DFT (r2SCAN) predicts that ordered Sn0.625Si0.375 (space group Cm) has a formation energy of 0.14 eV per atom.